reaction Ru(acac)2(CO)2* → Ru(acac)2(CO)* + CO* on Ru(0001), acac: acetylacetonate
functional: rev-vdW-DF2
r(Ru···C) of the scissile bond in the transition structure: 2.38 Å
absolute value of the transition-state imaginary frequency, frozen slab: 62 1/cm
net adsorbate charge at the transition state from Bader analysis: -1.10 e
zero-point energy contribution to the forward activation barrier: 0.04 eV